DFT results

With r²SCAN, we obtain for Sb₂Si₃S₆ (space group I4̄3m, #217) a r2SCAN high-frequency relative permittivity of 6.09.